First-principles data

Mo5NbTa2 (#139) was studied in optB88-vdW, where its average DOS within approximately ±0.2 eV of the Fermi level equals 0.551 states/eV per atom.